crystal; symmetry; case; method; remark; A_iso(¹⁷⁷Hf) [MHz]; ¹⁷⁷Hf anisotropic hyperfine parameter b (A∥ = a + 2b) [MHz]
wurtzite AlN; P63mc, No. 186; Hf_Al-Y_Al, charge 0, spin 1/2, about C1 symmetry, nucleus: Hf with 4 N at 2.02 to 2.10 Å, part of the defect and with the most spin; r2SCAN on HSE06 geometries; "hardly checked against measurements for such a metal; the orbital term is left out, and may be large; the isotropic part lacks core polarization"; 113; 24.6
monoclinic HfO2; P21/c, No. 14; Mg_Hf-Si_Hf, charge -1, spin 1/2, about C1 symmetry, nucleus: Hf with 7 O at 2.03 to 2.33 Å, 3.51 Å from the atom with the most spin; PBEsol on HSE06 geometries; "this charge is never the stable one; the isotropic part lacks core polarization"; -9.50; 0.69
ordered Hf0.5Zr0.5O2; Pc, No. 7; N_O-N_O, polar orthorhombic phase, Hf and Zr in alternate (001) planes, charge -1, spin 1/2, on the O site with 2 Hf and 1 Zr at a mean 2.11 Å and the O site with 2 Hf and 2 Zr at a mean 2.19 Å, about C1 symmetry, nucleus: Hf with 1 N at 2.10 Å and 6 O at 2.11 to 2.25 Å, 2.1 Å from the atom with the most spin; r2SCAN on HSE06 geometries; "this charge is never the stable one; the isotropic part lacks core polarization"; -29.3; 0.66
beta-Si3N4; -; Hf_Si-Si_N, charge 0, spin 1/2, on the N site with 3 Si at a mean 1.74 Å, about C1 symmetry, nucleus: Hf with 4 N at 2.02 to 2.83 Å, part of the defect, 2.68 Å from the atom with the most spin; DD-PBE0 on HSE06 geometries; the isotropic part lacks core polarization; 2.60; 12.7
hafnon (HfSiO4); -; Y_Hf-Y_Hf, charge 0, spin 1, about C2h symmetry, nucleus: Hf with 8 O at 2.10 to 2.30 Å, 4.14 Å from the atom with the most spin, mean of 2 alike; DD-PBE0 on HSE06 geometries; the isotropic part lacks core polarization; -1.20; 0.11
InGaZnO4; P2/m, No. 10; Hf_In-Li_Zn, Ga and Zn ordered in rows, charge +1, spin 1/2, on the In site with 6 O at a mean 2.19 Å, about C1 symmetry, nucleus: Hf with 7 O at 2.05 to 2.36 Å, part of the defect, 4.34 Å from the atom with the most spin; DD-PBE0 on HSE06 geometries; the isotropic part lacks core polarization; -0.49; 0.13
alpha-Al2O3; R-3c; Hf on Al's site next to Zr on Al's site, charge +1, spin 1/2, about C3 symmetry, nucleus: Hf with 6 O at 2.00 to 2.13 Å, part of the defect, 2.75 Å from the atom with the most spin; HSE06; "hardly checked against measurements for such a metal; the orbital term is left out, and may be large; the isotropic part lacks core polarization"; 4.21; 4.24